We ran OFR2 on a He_i^× center in hexagonal Hf4SiN3 (P63/mmc, #194) (64-atom cell, from the pure elements) (remark: doubtful: it includes the strain energy of another functional's geometry) and found that its energy of formation is 2.9 eV.

When L12 VPd3 is calculated with r2SCAN+SOC, the net magnetization is 0.4 Bohr magnetons per atom.

When Au substituting for Pd (13-fold site) in BaCa4Pd5 (P4/mmm) (1 in 20) is calculated with MACE-MPA-0 (machine-learned potential), the substitution energy is -0.3 eV.

When SrRu2GeAs (I4mm) is calculated with PBEsol, the E_f is -0.6 eV per atom.

When orthorhombic Ni2HfSi (Pmma, #51) is calculated with r²SCAN, the E_f is -0.6 eV per atom.

When a Cu_i^× center in monoclinic CaSe2O5 (C2/c, #15) (32-atom cell) is calculated with r²SCAN (remark: doubtful: differences from other cells or methods may come from unequal k-meshes, smearings or other settings), the largest local magnetic moment (spin contribution) is 0.180 μ_B.

When an I_Br center in cubic perovskite CsYbBr3 (1 in 24) is calculated with r²SCAN, the theoretical largest gap near EF is 0.917 eV and the theoretical occupied-unoccupied gap is 0.917 eV.

When Ti substituting for Hf in HfTaN2 (P-3m1) (1 in 9) is calculated with PBEsol, the substitution energy is -0.3 eV.

We ran PBEsol on a P_As center in tetragonal Cu9SbAs2S12 (I-42m, #121) (1 in 4) (remark: doubtful: it relaxed to a cell whose proportions differ from the given one's by over 8%) and found that its substitution energy is -0.5 eV.

When a V_O^× center in rhombohedral TlSbO3 (R-3, #148) (30-atom cell, from the pure elements) is calculated with HSE06 (remark: doubtful: it includes the strain energy of another functional's geometry), the energy of formation is 3.7 eV.

When a Sb_i^× center in tetragonal La2ZrRh4Sb3 (P-4m2, #115) (30-atom cell) is calculated with r²SCAN, the electronic density of states near the Fermi level (within about 0.4 eV) is 0.622 states/eV per atom.

We ran r²SCAN on monoclinic Zr5Te2S2 (C2/m, #12) and found that its electronic density of states near the Fermi level (within about 0.4 eV) is 0.599 states/eV per atom and its mixing energy relative to Zr5Te4 and Zr5S4 in the I4/m structure is -10.61 meV/atom.